DFT results

compound  space group  functional  result
Mg2NiSi2  C2/m  r2SCAN  3d orbital population per Ni atom (occupied states) 9.0; centroid of the occupied Ni 3d PDOS (EF = 0) -2.58 eV; 3p orbital population per Si atom (occupied states) 3.6; centroid of the occupied Si 3p PDOS (EF = 0) -3.61 eV
SrCuCrTe3  P21/m  r²SCAN+rVV10  enthalpy of formation -0.85 eV atom⁻¹